Calculated properties

Formula  Case  Functional  Remark  Result
clean (11-20)-oriented GaN surface  reaction Mg(C5H5)2(g) → MgC5H5* + C5H5* (dissociative adsorption; MgC5H5 goes to the Ga atom and C5H5 to the N atom) at two top atoms that surface each other across a trough (bare Ga and bare N), 1.14 nm² cell  rev-vdW-DF2//r2SCAN+rVV10  not checked against measurements; one fragment hasn't reached its own site  reaction energy from separated reactants to product -0.51 eV
the reaction H2O* + I* → HI* + OH* on Si-terminated hexagonal MoSi2(10-11)  -  rev-vdW-DF2  not checked against measurements; the surface itself rearranges  reaction energy with each species adsorbed separately 0.50 eV
the reaction Ni(dmap)2* → Ni(CH3N(CH2)CH2CH(CH3)O)(dmap)* + H* on Ni(111)  dmap: 1-dimethylamino-2-propoxide  RPBE//rev-vdW-DF2  this method puts whole depositions too far uphill  reaction energy with each species adsorbed separately 0.20 eV
Si(100)-(2×1), with one Br on each dimer atom  etch step (*Si)SiBr3 → *SiBr + SiBr2(g) (SiBr2 leaving; once the site has reacted with 2 HBr), 1.18 nm² cell  HSE06-D3(BJ)//r2SCAN+rVV10  r2SCAN+rVV10 missed its lab check on desorption; includes the strain of a crowded layer  ΔE$_r$ for forming the separated products 0.88 eV; desorption energy of the gaseous reaction product 0.63 eV
amorphous Si3N4 with 4.3 NH2 and 4.3 NH per nm²  reaction NH2* + toluidine → C7H8N* + NH3 (toluidine = p-toluidine), 1.16 nm² cell  optB88-vdW//r2SCAN+rVV10  not checked against measurements; its edge-sharing tetrahedra may be unusually reactive; one patch of a glass that a learned potential made; the slab has a lower form  reaction energy to the adsorbed products, relative to the separated reactants -0.87 eV; reaction energy from the separated reactants to the separated products -0.34 eV; reaction energy for desorption of the gaseous product 0.53 eV
amorphous SiO2 with 4.1 OH per nm²  reaction [C6H5O3P]H* + MoCl5 → [C6H5O3P]MoCl4* + HCl at a full inhibitor layer of phenylphosphonic acid (bound by PhPO3H2 + OH* → PC6H6O3* + H2O; 3.4 per nm²), 1.45 nm² cell  rev-vdW-DF2//r2SCAN+rVV10  not checked against measurements; a chelated product may be lower; one patch of a glass that a learned potential made; the slab has a lower form  reaction energy from the separated reactants to the separated products 0.85 eV
C$_2$H$_4$(ads) → CH$_2$CH(ads) + H(ads) on Al-terminated θ-phase CuAl$_2$(001)  -  RPBE//rev-vdW-DF2  not checked against measurements  reaction energy with each species adsorbed separately 0.15 eV
CH$_2$* + O* → CH* + OH* step on the (0001) surface of Co  -  r2SCAN+rVV10//rev-vdW-DF2  not checked against measurements  reaction energy with each species adsorbed separately -0.11 eV
BHOC(CF$_3$)(CHC(CF$_3$)(O))(a) → BOC(CF$_3$)(CHC(CF$_3$)(O))(a) + H(a) on ruthenium(0001)  -  RPBE//rev-vdW-DF2  not checked against measurements  reaction energy with each species adsorbed separately 0.04 eV
Ta(CH$_3$)Br$_4$* → TaBr$_4$* + CH$_3$* on Al-terminated Al$_3$Ta(110)  -  RPBE//rev-vdW-DF2  this method puts whole depositions too far uphill  reaction energy with each species adsorbed separately -0.99 eV
otherwise uncovered silicon (001) surface with 2×1 periodicity  reaction H* + Cl* → HCl(g) (recombinative desorption) at neighbouring atoms of two dimers in one row (Si-H and Ge-Cl), 2.36 nm² cell  rev-vdW-DF2//r2SCAN+rVV10  not checked against measurements; a state with two lone dangling bonds may have a lower, spin-polarized form  ΔE to the non-interacting products (reaction energy) 1.68 eV
Ge(001)-(2×1):H  reaction SiHSiH3(g) + H* → SiH2(SiH3)* (insertion in a surface bond) at a surface Ge atom, 2.56 nm² cell  HSE06-D3(BJ)//r2SCAN+rVV10  not checked against measurements; a structure isn't fully relaxed  reaction energy from separated reactants to product -3.27 eV
CCHCHC* + O* → CCHCC* + OH* step on the (110) surface of W  -  RPBE//rev-vdW-DF2  not checked against measurements  reaction energy with each species adsorbed separately 1.34 eV
MoO$_2$Cl$_2$* → MoO$_2$Cl* + Cl* on Mo(111)  -  optB88-vdW//rev-vdW-DF2  this method puts whole depositions too far uphill  reaction energy with each species adsorbed separately -0.68 eV
(CH$_3$)$_3$CNH$_2$* → CH$_3$C(CH$_2$)(CH$_3$)NH$_2$* + H* on Cu(111)  -  RPBE//rev-vdW-DF2  not checked against measurements  reaction energy with each species adsorbed separately 1.10 eV
Al(CH$_3$)* → Al* + CH$_3$* on Rh(111)  -  RPBE//rev-vdW-DF2  this method puts whole depositions too far uphill  reaction energy with each species adsorbed separately 1.11 eV
reaction Ir(EtCp)(CO)2* + O* → Ir(cyclo[C(CHCH3)CHCHCHCH])(CO)2* + OH* on Ir(111)  -  RPBE//rev-vdW-DF2  this method puts whole depositions too far uphill  reaction energy with each species adsorbed separately -0.24 eV
Si$_{30}$B$_8$O$_{72}$ glass (a borosilicate with cation ratio B:Si = 4:15)  reaction Si-O + HF → Si-F + H-O of one molecule with one Si-O bond, at one 1.61 Å bond picked as typical, with the attacked Si bonded to 4 O, and the leaving O to 2 Si at an angle of 148° to the bond  PBE0-D3(BJ) on r2SCAN+rVV10 geometries  the same calculation in r2SCAN+rVV10 missed its lab check on reaction energies; the glass is a bond-switching model  ΔE$_{rxn}$ (vs. free molecule + empty glass, negative = favourable) 0.42 eV
reaction AlCpI2* → AlI2* + (Cp)* on Al/Ni-terminated NiAl(110)  -  optB88-vdW//rev-vdW-DF2  this method puts whole depositions too far uphill  reaction energy with each species adsorbed separately 0.18 eV
the reaction SiClI* → SiI* + Cl* on Si-terminated tetragonal WSi2(112)  -  r2SCAN+rVV10//rev-vdW-DF2  not checked against measurements  reaction energy with each species adsorbed separately -0.37 eV
surface reaction SiHI$_3$* → SiHI$_2$* + I* on the Si-terminated MnP-type RhSi(011) surface (axes b < a < c)  -  RPBE//rev-vdW-DF2  not checked against measurements  reaction energy with each species adsorbed separately -1.56 eV
elementary step HCHO* → CH$_2$* + O* at the N/Ti-terminated (100) surface of TiN  -  optB88-vdW//rev-vdW-DF2  not checked against measurements  reaction energy with each species adsorbed separately 0.23 eV
splitting of surface-bound C$_2$H$_4$ into 2 surface-bound CH$_2$ fragments on silicon-terminated TaSi$_2$(10-12)  -  optB88-vdW//rev-vdW-DF2  not checked against measurements; the surface itself rearranges  reaction energy with each species adsorbed separately -0.30 eV
bare WC(0001), ending in W  reaction aniline → C6H6N* + H* (by C-H scission), 0.88 nm² cell  rev-vdW-DF2//r2SCAN+rVV10  not checked against measurements  annealed-surface reaction energy, separated reactants to adsorbed products -3.15 eV